DFT results

orthorhombic BaLaAuTe3(130) slab (space group Cmcm), Au-terminated, with BaTe beneath, from the bulk band edges by r2SCAN+rVV10 → electron affinity 3.0 eV
GeSi7 (space group P-43m), (100) surface, ending in GeSi over 2 Si, from the bulk band edges by DFT-HSE06 → electron affinity 4.2 eV
monoclinic MnPS3 (manganese phosphorus trisulfide) (space group C2/m), (001) surface plane, terminated by 3 S, with P beneath, from the bulk band edges by DFT-HSE06 → electron affinity 3.7 eV
tetragonal KMgP(101) slab (space group P4/nmm), K-terminated, with Mg beneath, from the bulk band edges by DFT-HSE06 → electron affinity 0.5 eV